Simulation summary

[r2SCAN+rVV10] TlAs4O6Br (space group P6/mmm): electron effective mass = 0.96 m0
[r2SCAN] FrGa3 (space group I-4m2, no. 119): electron effective mass = 0.14 m0
[r2SCAN+rVV10] C18H19NO2 (space group P-1, no. 2): electron effective mass = 14.00 m0
[r2SCAN] Ruddlesden–Popper La2Ag2Ti3O10: electron effective mass = 0.66 m0
[r2SCAN] CaGa4S7 (space group Pmn21, no. 31): electron effective mass = 0.49 m0
[r2SCAN] Cs2Pb2Si2O7 (space group P-3m1, no. 164): electron effective mass = 0.61 m0
[r2SCAN+rVV10] C14H16N2O6S2 (space group P21/c, no. 14): electron effective mass = 11.00 m0
[r2SCAN] BaTbPuO6 (space group P-31c, no. 163): electron effective mass = 18.00 m0